| Crystal | Space group | Theory | Volume per atom [Å3/atom] |
|---|---|---|---|
| Cd₂Mg₂STe₃ | No. 8 | DFT-PBEsol | 30.9 |
| RePt8 | I4/mmm | DFT (r2SCAN) | 15.2 |
| Sn₃GeC₂ | No. 119 | DFT (r2SCAN) | 19.7 |
| InYScAl | F-43m | SevenNet-0 (machine-learned potential) | 23.1 |